Q: What does r²SCAN+rVV10 give for P4/mmm TaRu(101) on C2/m Ta2Te3(20-1)?
A: The W_sep is 1.29 J m⁻², the closest atomic contact across the interface is 2.70 Å and the contact potential difference is -0.186 eV.